ZnTi3N2 (P63/mmc, hexagonal) was studied in r²SCAN, where its ΔHf equals -1.4 eV atom⁻¹.
Within r²SCAN, AuAg2Mg3Ca6 (Cmmm, orthorhombic) is found to have an average volume per atom of 28 Å³/atom.
Cu4SiP (R-3m, rhombohedral) was studied in GGA-PBEsol, where its lowest q = 0 optical phonon frequency ν_opt (minus sign if imaginary) equals 79.52 cm^-1, its e-ph resistivity at 300 K (I ∥ ab) equals 6.489 μΩ·cm, its c-axis electron-phonon resistivity at 300 K equals 7.510 μΩ·cm, its total EPC strength λ equals 0.331 and its 300 K electron mean free path equals 11.76 nm.
IrMn7 (I4/mmm, tetragonal) was studied in GGA-PBEsol (remark: doubtful), where its average volume per atom equals 11 Å³/atom.